Crystal	Case	Functional	Remark	Highest harmonic wavenumber of the defect's atoms, with the host held [cm-1]	Bader charge of that N [e]
N on O's site in amorphous InGaZnO4	charge -1, as a nitride ion, with N bonded to Ga at 1.90 Å, Zn at 1.99 Å, In at 2.12 Å, In at 2.22 Å	r2SCAN meta-GGA	a learned potential made the glass	718	-1.56